DFT results

Task: estimate the r2SCAN result for trigonal PbTaSbO6 in P-31c.
Answer: Bader partial charge averaged over Pb sites 1.56 e, Bader partial charge averaged over Ta sites 3.01 e, Bader partial charge averaged over Sb sites 3.06 e and Bader partial charge averaged over O sites -1.27 e

Task: estimate the r2SCAN+rVV10 result for monoclinic MnSnTe4 in P2/m.
Answer: calculated band-gap energy 0.00 eV

Task: estimate the r2SCAN+rVV10 result for monoclinic PdAuTe4 in P2/m.
Answer: elastic stiffness constant C44 32.6 GPa, elastic stiffness constant C55 31.3 GPa, elastic stiffness constant C66 36.5 GPa, elastic stiffness constant C15 2.8 GPa, elastic stiffness constant C25 20.2 GPa and elastic stiffness constant C35 -4.8 GPa

Q: What does r2SCAN give for monoclinic La2InGe in P2_1/m?
A: The magnetic moment is 0.25 μB per atom.